Simulation summary

- triclinic Ga2In2B4AsP7 (P1): MACE-MPA-0+D3(BJ) (machine-learned potential) bulk modulus B 95 GPa
- tetragonal IrFeO4 (I41md), manganese atom occupying an iron lattice site, 1 of 4 replaced: r2SCAN (remark: doubtful: the cells may be in different spin or electronic states, so their differences needn't come from the stated change) relative change in volume per atom 2.433 %
- hexagonal AlCu5 (P-62m): r2SCAN+D4 volume 12 Å³ per atom
- cubic Sc6Mg2CO (Fm-3m): r2SCAN+SOC N(E) within ~0.4 eV of EF 0.787 states/eV per atom
- In3Al2NP4 (Cm): HSE06 computed largest Eg near the Fermi energy 0.377 eV, computed E_LUMO − E_HOMO 0.377 eV
- triclinic Cd2SiGeP2As2 (P1): r2SCAN volume 23 Å³ per atom
- Ta6WMo5 (C2/m), Hf substituting for Mo (site 3 of 3), 1 in 10: HSE12s N(E) within ~0.4 eV of EF 0.675 states/eV per atom
- trigonal Sn4NbS8Se2 (P-3m1), chlorine atom occupying a selenium lattice site, 1 of 6 replaced: HSE06+D3(BJ) (remark: doubtful: the cells may differ in a second way, such as a distortion that only some of them made, so their differences needn't come from the stated change) ΔE_sub -0.4 eV
- tetragonal Rh3NbTi2 (P4/mmm), neutral niobium monovacancy, 24-atom simulation cell, with respect to the elemental phases: PET-OMat-S (machine-learned potential) energy of formation 2.1 eV
- triclinic Ir4Mo11La (P1), middle impurity pair: r2SCAN (remark: doubtful: the cells may differ in a second way, such as a distortion that only some of them made, so their differences needn't come from the stated change) N(E) within ~0.4 eV of EF 0.950 states/eV per atom, energy change ΔE on forming the pair from isolated defects -1.442 eV
- tetragonal In5Ti2 (P4/mbm), mercury atom occupying an indium lattice site (site 1 of 2), 1 of 20 replaced: HSE06 ΔE_sub 0.3 eV
- tetragonal SnScSr (P4/nmm), (100) face, t_film = 9.5 Å: r2SCAN+SOC ionisation energy 3.0 eV
- tetragonal AgRbC2 (P4/mmm): BLYP (remark: doubtful: it includes the strain energy of another functional's geometry) ΔEf 0.0 eV per atom
- Sr7Au3 (P63mc), Ba substituting for Sr (site 1 of 3), 7.14% Ba: PBEsol N(E) within ~0.4 eV of EF 0.828 states/eV per atom
- monoclinic Ir3Ru3V2 (Pm), neutral iridium monovacancy (site 1 of 3), 32-atom simulation cell, with respect to the elemental phases: r2SCAN+SOC energy of formation 3.0 eV
- Mg3HfZr12 (P4/mmm), neutral Zr vacancy (site 2 of 5), 32-atom cell, from the pure elements: PBEsol energy of formation 2.3 eV
- IrNi5 (P-62m), (10-10) surface, 11.3 Å film: PBEsol surface energy σ 2.5 J/m²
- monoclinic AgCuSb2 (Pm): HSE06 computed energy band gap 0.0 eV
- AuSn (Pnma), (100) surface, 13.0 Å film: LDA (remark: doubtful) N(E) within ~0.2 eV of EF 0.392 states/eV per atom
- tetragonal Zn4Au3Ba2Ge (P-4m2), silver atom occupying a gold lattice site (5-fold site), 16.7% Ag-doped: LAK N(E) within ~0.4 eV of EF 0.410 states/eV per atom
- B2 NiMn (Pm-3m): r2SCAN N(E) within ~0.4 eV of EF 0.492 states/eV per atom, electron spin polarization in an energy window around EF -37.14 %, maximum site-projected spin moment 3.855 Bohr magnetons
- tetragonal W2La3N6 (I4/mmm), neutral boron interstitial, 33-atom simulation cell, with respect to the elemental phases: r2SCAN energy of formation 1.1 eV
- triclinic ReWS4 (P-1), two-dimensional structure, 1L: HSE06+D3(BJ) electron affinity 5.6 eV
- orthorhombic magnesium aluminate (MgAl2O4) (Cmcm), phosphorus atom occupying a magnesium lattice site, 16.7% P-doped: r2SCAN net spin magnetization integrated over the cell 1 Bohr magnetons, maximum site-projected spin moment 0.268 Bohr magnetons
- BaAg4Sb2 (P42/mnm), (100) surface, 4.2 Å film: r2SCAN surface energy σ 0.7 J/m²
- monoclinic Ge10Si5C (Pm), neutral silicon on the carbon site, 64-atom simulation cell, with respect to the elemental phases: PBEsol energy of formation -2.7 eV
- orthorhombic Cu6Ni6Ag2Co (Fmm2): MACE-MPA-0 (machine-learned potential) shear sound speed (polycrystalline) 2.521 km s⁻¹, Debye temperature from elastic constants 364.0 K
- kullerudite (nickel diselenide), (001) face, t_film = 9.1 Å: HSE06 computed energy band gap 0.0 eV
- LaNi2Zn5, (010) film, about 7 Å thick (on the ordered crystal's own axes), with Cd for the outermost Zn: optB88-vdW vacuum work function 3.9 eV
- Mn2CdBr6, sulfur atom occupying a bromine lattice site in a sheet, 1 of 24 replaced: r2SCAN ionisation energy 6.2 eV
- triclinic Al2GaInB2Sb6 (P1): HSEsol computed energy band gap 0.5 eV
- monoclinic Hg2Cd8TeS3Se6 (Pm): PET-OMAD-S+D3(BJ) (machine-learned potential) ΔEf -0.4 eV per atom